DFT results

Calculations on MgO2V (R-3m) with r²SCAN+U yield a maximum atomic magnetic moment μ_max of 2.18 μ_B, a magnetic polarization J of 0.00 T and an E(lowest non-FM order) − E(FM) of -257 meV per magnetic atom.
With B3LYP, we obtain for BiGa24In7O48 (Cm) a calculated electronic band gap of 2.7 eV.
Calculations on a sodium interstitial (Na(i)) in Cu2HgSSiTe3 (Cm) with a hydrogen-like model (on r²SCAN+rVV10's band mass) (remark: a hydrogen-like estimate) yield a donor level below the CBM of 0.01 eV and a trap depth of the deepest defect level, relative to the nearest band edge of 0.01 eV.
With DFT (r2SCAN), we obtain for V2WMo (Fm-3m) an enthalpy of formation of -0.1 eV/atom.
Calculations on AgNa2Sb (Cmcm) with an optimally tuned hybrid (PBE-based, with a spin-orbit correction) yield a calculated difference between the minimum direct gap and the fundamental gap with the optimally tuned hybrid functional of 0.06 eV.
With the study of a defect (r²SCAN+rVV10, along one configuration coordinate), we obtain for manganese replacing silicon (MnSi) in Ag2MgSiTe4 (I-42m) a defect emission linewidth (FWHM) at T = 300 K of 0.16 eV.
With DFT (r2SCAN), we obtain for the Co2Lu2Mn (001) surface (Immm) an E_vac − EF of 2.8 eV.
With DFT (r2SCAN), we obtain for C16Nb8SnTi7 (P-1) a bulk modulus K of 277 GPa.